Calculated properties

With r2SCAN+rVV10, we obtain for CaZnSe2 [Pmn21] an elastic shear modulus of 29 GPa and a Young's modulus of elasticity of 72 GPa.
Calculations on a (11-20)-oriented ZnInAsSe surface [#160] with HSE06, as a correction to r2SCAN+rVV10 yield an E_vac − E_VBM (HSE06) of 5.30 eV and an electron affinity χ of the lowest-energy surface calculated with HSE06 of 4.20 eV.
With DFT-r2SCAN, we obtain for HfGe [#71] a lowest E_f (antisite pair) of 4.20 eV.
With DFT-r2SCAN, we obtain for a neutral oxygen vacancy (V_{O}) in delafossite silver indium oxide [#166] (O-rich chemical potentials) a formation enthalpy of 3.48 eV.
With DFT-r2SCAN, we obtain for Tl16Hg7TcTe16 [#1] a volume per atom of 35.3 A^3/atom.
With r2SCANh, we obtain for Hg11Cd12FeO24 [C2/m] a D_calc of 8.96 g/cc and an energy relative to competing phases of 47 meV/atom.
Calculations on the (11-20) surface of Li2CdZnP2 [R3m] with DFT-r2SCAN yield an ionization potential (IP) of 4.32 eV.
With DFT-HSE06, we obtain for OsSbTe [#14] a calculated min. direct gap of 1.91 eV and a calculated E_g (with SOC) of 1.47 eV.
Calculations on a neutral Mg vacancy in LaMg3Ag2 [P6/mmm] with DFT-r2SCAN yield a ΔM_tot per vacancy of 0.00 μB.
With the study of adsorption in HSE06+D4 (starting from r2SCAN's structures), we obtain for the (100) face of iridarsenite (iridium diarsenide) a HSE06+D4 adsorption energy of hydrogen of -0.51 eV.
Calculations on BaIn [#63] with r2SCAN+rVV10 yield a D_calc of 5.91 g/cc, an energy relative to competing phases of -35 meV/atom, a cohesive energy of 3.03 eV/atom and an electronic density of states at the Fermi level N(E_F) of 0.27 per eV per atom.
Calculations on phosphorus at the tellurium position (P_{Te}) in CdZn4Te4Se [#44] with the study of a defect (r2SCAN+rVV10, against HSE06's band edges) yield a mid-gap defect formation energy in the most favourable chemical-potential limit of 0.14 eV and a formation energy of the defect on its preferred site (Fermi level at midgap, most favourable chemical potentials) of 0.14 eV.
Calculations on Bi2Te2Se [#166] with HSE06+D3 yield a volume per atom of 30.5 A^3/atom.
With the study of adsorption in HSE06+D4 (starting from r2SCAN's structures), we obtain for the (130) surface of ThHf4N6 [Cmcm] an adsorption energy E_ads of CO calculated using HSE06 with the D4 dispersion correction of -1.58 eV.
With DFT-r2SCAN, we obtain for a (110)-oriented Y8WNi8Bi7 surface [#216] a surface energy per unit area of 1.10 J/m^2.
With DFT-r2SCAN, we obtain for Y2Zr2N3 [#12] a surface energy of the easiest face's energetically favored termination at the upper limit of the N chemical potential of 1.30 J/m^2 and a work function of the most stable termination of the lowest-energy surface in the N-rich limit of 2.94 eV.
With DFT-HSE06, we obtain for La2AgP2O [#12] a calculated band-gap energy of 0.57 eV.
Calculations on SrZrSiO5 [#15] with DFT-HSE06 yield a calculated min. direct gap of 6.16 eV.
Calculations on SrCaPb [#62] with DFT-r2SCAN yield an elastic shear modulus of 20 GPa and a Young's modulus of elasticity of 50 GPa.
With DFT-r2SCAN, we obtain for U2O2Se [#164] a total magnetic moment per atom of 0.00 μB per atom.
With r2SCAN+rVV10, we obtain for SiO2 [Cm] a formation energy of -3.01 eV/atom. When SiO2 (α-quartz, P3221) is measured, the formation enthalpy is -910.7 kJ/mol (298 K).
Calculations on a (102)-oriented TlCu4S3 surface [#123] with DFT-PBEsol yield a vacuum work function of 4.91 eV.
With DFT-r2SCAN, we obtain for the (100) surface of BiCuOTe [P4/nmm] a r2SCAN E_ads(H2O, molecular) of -0.53 eV.
Calculations on IrNb15N16 [#42] with DFT-r2SCAN yield a formation energy of -1.12 eV/atom.